Calculated properties

clean (111) surface of copper, surface Cu atom (bonded to 9 Cu, and to P of the adsorbate; 0.1 Å above the adsorbate-free surface's top heavy atom) beside intact adsorbed PH3, adsorbate coverage of 1.14 per nm²; PBEsol ΔSCF on r²SCAN+rVV10 geometries (remark: its lab check passed, but had no case like this); core-level Cu 2p3/2 binding energy (from the Fermi level, calibrated to one measured line) 933.17 eV; core-level Cu 2p3/2 binding-energy shift (relative to the substrate's own line) 0.36 eV